tetragonal NiCoCaAs2 (space group I-4m2), (100) surface, film thickness 6.0 Å | WC (remark: doubtful: it includes the strain energy of another functional's geometry) | surface energy 1.35 J/m²
rhombohedral HgCdSeTe (space group R3m), (11-20) surface, film thickness 4.5 Å | rev-vdW-DF2 (remark: doubtful: it includes the strain energy of another functional's geometry) | surface energy 0.24 J/m²
hexagonal La2O3 (space group P-3m1), (0001) surface, 6.2 Å film | PBE | surface energy 0.64 J/m²
CeIr2Si2 (space group I4/mmm), (100) surface, 4.1 Å film | PBEsol | surface energy 2.17 J/m²